Computed values

| Crystal | Case | Functional | Remark | Result |
|---|---|---|---|---|
| the aqueous cleavage of the Si-Cl bond of Si(SiH3)3-Cl (a cluster model of silicon after a halogen's etch) by OH⁻ | 3 further explicit waters, etchant at 1 mol/L, direct path with no adduct | DLPNO-CCSD(T)/CBS//B3LYP-D4 plus ωB97M-V/SMD solvation | this method missed its lab check; in ωB97M-V/SMD it lies below a neighboring minimum, so is no barrier from that side | Gibbs free energy of the transition state (Si–O formation, Si–Cl cleavage, 2 H transfers) relative to the separated reactants at 25 °C 44.1 kJ/mol |
| the aqueous oxidation of the Ge-H bond of Ge(GeH3)(OH)2-H (a cluster model of germanium) by H2O2 | 3 further explicit waters, etchant at 1 mol/L, one-step oxidation | ωB97M-V/C-PCM//B3LYP-D4 | this method missed its lab check; probably too high, as this functional overestimates saddles with a long O-O bond | G_TS − ΣG(isolated reactants) (25 °C, Ge-O and H-O formed, Ge-H and O-O cleaved, 4 H transferred) 159.3 kJ/mol |
| aqueous oxidation of the Ge-Ge bond of GeH2(GeH3)-GeH3 (a cluster model of germanium) by H2O2 with HF | 3 additional explicit water molecules, 1 M preassociated etchant, single-step oxidation | ωB97M-V/C-PCM//B3LYP-D4 | this method missed its lab check; probably too high, as this functional overestimates saddles with a long O-O bond | Gibbs energy of the transition state relative to the separated reactants (2 Ge-O bonds form, Ge-Ge breaks, O-O breaks and H transfer, 25 °C) 178.4 kJ/mol |
| water attack on cluster-modeled SnO2 (Sn(OH)3-OSn(OH)3) with Sn-O bond rupture in aqueous solution | hydrolysis in pure water, 2 additional explicit water molecules | r²SCAN-D4/SMD//B3LYP-D4 | this method missed its lab check; in ωB97M-V/SMD it lies below a neighboring minimum, so is no barrier from that side; includes the metal's uptake of water; the metal may hold too few waters; forms with a further bridge, which can be much lower, were left out | Gibbs free energy of activation for Sn–O bond cleavage at 25 °C relative to the separated reactants -43.7 kJ/mol |
| the aqueous cleavage of the Si-Cl bond of Si(SiH3)3-Cl (a cluster model of silicon after a halogen's etch) by F⁻ | no further explicit waters, etchant at 1 mol/L, direct path with no adduct | ωB97M-V/C-PCM//B3LYP-D4 | this method missed its lab check; no saddle was found, so a constrained structure stands in for it; with so few waters the separated reactants lie too high, so the etchant seems too reactive | free energy of activation (ΔG‡) measured from the separate reactants for replacing the Si-Cl bond with Si-F at 25 °C 20.1 kJ/mol |
| aqueous oxidation of the Si-Si bond of SiH2(SiH3)-SiH3 (a cluster model of silicon) by H2O2 with H3O⁺ | 3 additional explicit water molecules, 1 M preassociated etchant, single-step oxidation | ωB97M-V/C-PCM//B3LYP-D4 | this method missed its lab check; probably too high, as this functional overestimates saddles with a long O-O bond | Gibbs energy of the transition state relative to the separated reactants (2 Si-O bonds form, Si-Si breaks, O-O breaks and 2 H transfers, 25 °C) 135.4 kJ/mol |
| Nb–N bond breaking by acid (H3O⁺) hydrolysis at an oxidized niobium nitride surface in water (cluster model: NbO(OH)2-NHNbO(OH)2) | 3 extra explicit H2O, [etchant] = 1 M, hydrolysis pathway | r²SCAN-D4/SMD//B3LYP-D4 | this method missed its lab check; no saddle was found, so a constrained structure stands in for it; includes the metal's uptake of water; the metal may hold too few waters; forms with a further bridge, which can be much lower, were left out | Gibbs free energy of activation for Nb–N bond cleavage at 25 °C relative to the separated reactants -29.0 kJ/mol |
| aqueous cleavage of the Si-Cl bond of Si(SiH3)3-Cl (a cluster model of silicon after a halogen's etch) by water (helped by F⁻) | 3 more waters included explicitly, 1 mol dm⁻³ etchant, proceeds directly with no adduct | ωB97M-V/C-PCM//B3LYP-D4 | this method missed its lab check; no saddle was found, so a constrained structure stands in for it | transition-state free energy relative to infinitely separated reactants at 25 °C (Si–O bond forms as Si–Cl bond breaks, with H transfer) 36.0 kJ/mol |
| the aqueous cleavage of the Hf-N bond of Hf(OH)3-NHHf(OH)3 (a cluster model of the oxidised surface of a nitride of Hf) by acid hydrolysis with H3O⁺ | 3 further explicit waters, etchant at 1 mol/L, hydrolysis | ωB97M-V/SMD//B3LYP-D4 | this method missed its lab check; no saddle was found, so a constrained structure stands in for it; includes the metal's uptake of water; the metal may hold too few waters; forms with a further bridge, which can be much lower, were left out | Gibbs free energy of activation for Hf–N bond cleavage at 25 °C relative to the separated reactants -117.4 kJ/mol |
| aqueous-phase Ti–O bond breaking by the OH⁻ anion in titanium silicate modeled by the Ti(OH)3-OSi(OH)3 cluster | 3 extra explicit H2O, [etchant] = 1 M, hydrolysis pathway | PBE0-D3(BJ)/SMD//B3LYP-D4 | this method missed its lab check; the vibrations don't confirm a saddle; includes the metal's uptake of water; the metal may hold too few waters; forms with a further bridge, which can be much lower, were left out | Gibbs free energy of activation for Ti–O bond cleavage at 25 °C relative to the separated reactants -10.9 kJ/mol |
| Ge-H oxidation step for SiGe in aqueous PAA (peracetic acid) modeled with the GeH2(SiH3)-H cluster | +3 explicit H2O, 1 M etchant, 1-step oxidation | ωB97M-V/C-PCM//B3LYP-D4 | this method missed its lab check; probably too high, as this functional overestimates saddles with a long O-O bond | ΔG‡ relative to separated reactants (Ge-O and H-O forming, Ge-H and O-O breaking, 25 °C) 140.7 kJ/mol |
| OH⁻ attack on SiH(SiH3)2–Cl (molecular model of silicon after a halogen etch) in water with rupture of the Si–Cl bond | 3 more waters included explicitly, 1 mol dm⁻³ etchant, proceeds directly with no adduct | ωB97M-V/C-PCM//B3LYP-D4 | this method missed its lab check; no saddle was found, so a constrained structure stands in for it; in ωB97M-V/SMD it lies below a neighboring minimum, so is no barrier from that side | transition-state free energy relative to infinitely separated reactants at 25 °C (Si–O bond forms as Si–Cl bond breaks, with H transfer) 39.2 kJ/mol |
| Zr–N bond breaking by acid (H3O⁺) hydrolysis at an oxidized zirconium nitride surface in water (cluster model: Zr(OH)3-NHZr(OH)3) | 3 extra explicit H2O, [etchant] = 1 M, hydrolysis pathway | PBE0-D3(BJ)/SMD//B3LYP-D4 | this method missed its lab check; no saddle was found, so a constrained structure stands in for it; includes the metal's uptake of water; the metal may hold too few waters; forms with a further bridge, which can be much lower, were left out | Gibbs free energy of activation for Zr–N bond cleavage at 25 °C relative to the separated reactants -94.3 kJ/mol |
| water attack on cluster-modeled MoO3 (MoO2(OH)-OMoO2OH) with Mo-O bond rupture in aqueous solution | hydrolysis in pure water, 3 additional explicit water molecules | ωB97M-V/SMD//B3LYP-D4 | this method missed its lab check; in ωB97M-V/SMD it lies below a neighboring minimum, so is no barrier from that side; includes the metal's uptake of water; the metal may hold too few waters; forms with a further bridge, which can be much lower, were left out | Gibbs free energy of activation for Mo–O bond cleavage at 25 °C relative to the separated reactants 24.6 kJ/mol |
| peracetic acid oxidation of the Ge–Ge bond of the Ge model cluster Ge(GeH3)2(OH)–GeH3 in water | +3 explicit H2O, 1 M etchant, 1-step oxidation | ωB97M-V/SMD//B3LYP-D4 | this method missed its lab check; probably too high, as this functional overestimates saddles with a long O-O bond | Gibbs energy of the transition state relative to the separated reactants (3 Ge-O bonds form, Ge-Ge breaks and O-O breaks, 25 °C) 132.0 kJ/mol |
| aqueous reaction in which H2O2 oxidizes GeH3-H at its Ge–H bond | +3 explicit H2O, 1 M etchant, 1-step oxidation | ωB97M-V/C-PCM//B3LYP-D4 | this method missed its lab check; probably too high, as this functional overestimates saddles with a long O-O bond | G_TS − ΣG(isolated reactants) (25 °C, Ge-O and H-O formed, Ge-H and O-O cleaved, 4 H transferred) 176.2 kJ/mol |
| wet chemical oxidation of the Si-Si bond of Si(OH)3-SiH3 (Si cluster model) with aqueous Br2 | +3 explicit H2O, 1 M etchant, 1-step oxidation | ωB97M-V/SMD//B3LYP-D4 | this method missed its lab check | Gibbs energy of the transition state relative to the separated reactants (2 Si-Br bonds form, Si-Si breaks and Br-Br breaks, 25 °C) 82.7 kJ/mol; Gibbs free energy of the product complex relative to the separated reactants at 25 °C -342.2 kJ/mol |
| aqueous Si-F hydrolysis on post-halogen-etch Si (Si(SiH3)3-F cluster) with H3O⁺ as the acid | 3 more waters included explicitly, 1 mol dm⁻³ etchant, proceeds directly with no adduct | LC-ωPBE-D3(BJ)/SMD//B3LYP-D4 | this method missed its lab check; no saddle was found, so a constrained structure stands in for it; a structure keeps a stray imaginary mode; probably too high, as the hydronium must stay beside the bond | Gibbs free energy of the transition state (Si–O formation, Si–F cleavage, 2 H transfers) relative to the separated reactants at 25 °C 87.8 kJ/mol |
| HF-induced Si-Br cleavage in SiH(SiH3)2-Br (halogen-etched Si cluster model, aqueous) | 3 more waters included explicitly, 1 mol dm⁻³ etchant, proceeds directly with no adduct | ωB97M-V/C-PCM//B3LYP-D4 | this method missed its lab check; in ωB97M-V/SMD it lies below a neighboring minimum, so is no barrier from that side | Gibbs free energy of the transition state (Si–F formation, Si–Br cleavage, 2 H transfers) relative to the separated reactants at 25 °C 30.1 kJ/mol |
| aqueous cleavage of the Zn-O bond of Zn(OH)(H2O)2-OSn(OH)3 (a cluster model of an oxide of In, Ga, Zn or Sn, such as IGZO or ITO) by acid hydrolysis with H3O⁺ | 3 extra explicit H2O, [etchant] = 1 M, hydrolysis pathway | ωB97M-V/C-PCM//B3LYP-D4 | this method missed its lab check; includes the metal's uptake of water; the metal may hold too few waters; forms with a further bridge, which can be much lower, were left out | Gibbs free energy of activation for Zn–O bond cleavage at 25 °C relative to the separated reactants -107.9 kJ/mol; Gibbs free energy of the product complex relative to the separated reactants at 25 °C -111.8 kJ/mol |
| the aqueous oxidation of the Ge-H bond of Ge(GeH3)2(SiH3)-H (a cluster model of SiGe) by H2O2 | 3 further explicit waters, etchant at 1 mol/L, one-step oxidation | ωB97M-V/SMD//B3LYP-D4 | this method missed its lab check; probably too high, as this functional overestimates saddles with a long O-O bond | G_TS − ΣG(isolated reactants) (25 °C, Ge-O and H-O formed, Ge-H and O-O cleaved, 4 H transferred) 156.5 kJ/mol |
| wet chemical oxidation of the Si-Si bond of Si(SiH3)2(OH)-SiH3 (Si cluster model) with aqueous H2O2 | no further explicit waters, etchant at 1 mol/L, one-step oxidation | ωB97M-V/SMD//B3LYP-D4 | this method missed its lab check; a closed shell was kept, though an open one is lower; probably too high, as this functional overestimates saddles with a long O-O bond | Gibbs energy of the transition state relative to the separated reactants (2 Si-O bonds form, Si-Si breaks, O-O breaks and H transfer, 25 °C) 150.8 kJ/mol |
| acidic Ta–O hydrolysis (cluster: TaO(OH)2-OTaO(OH)2, model for: Ta2O5, etchant: aq. H3O⁺) | 1 further explicit water, etchant at 1 mol/L, hydrolysis | ωB97M-V/SMD//B3LYP-D4 | this method missed its lab check; in ωB97M-V/SMD it lies below a neighboring minimum, so is no barrier from that side; includes the metal's uptake of water; the metal may hold too few waters; with so few waters the separated reactants lie too high, so the etchant seems too reactive; forms with a further bridge, which can be much lower, were left out | Gibbs free energy of activation for Ta–O bond cleavage at 25 °C relative to the separated reactants -4.4 kJ/mol |
| Si-Cl bond breaking in SiH3-Cl (etch species: OH⁻, solvent: water) | 3 more waters included explicitly, 1 mol dm⁻³ etchant, proceeds directly with no adduct | ωB97M-V/SMD//B3LYP-D4 | this method missed its lab check; no saddle was found, so a constrained structure stands in for it; in ωB97M-V/SMD it lies below a neighboring minimum, so is no barrier from that side | transition-state free energy relative to infinitely separated reactants at 25 °C (Si–O bond forms as Si–Cl bond breaks, with H transfer) 30.3 kJ/mol |